Calculated properties

Si(110), with one H on each top Si atom, reaction Si-H* + AsH3 → Si-AsH2* + H2, 1.25 nm² cell | rev-vdW-DF2//r²SCAN+rVV10 (remark: r2SCAN+rVV10 missed its lab check on barriers) | transition-state energy relative to the adsorbed state: 1.93 eV | transition-state energy relative to the separated reactants: 1.77 eV
compacted amorphous SiO$_{2}$, reaction Si-O + HF → Si-F + H-O of one molecule with one Si-O bond, reaction at the bond whose TS lies lowest of those examined | r²SCAN on r²SCAN+rVV10 geometries (remark: barely checked against measurements; the glass is a bond-switching model; probably about 0.2 eV too low, to judge by coupled cluster on molecules) | ΔE‡ relative to the molecule's lowest minimum beside the bond: 0.57 eV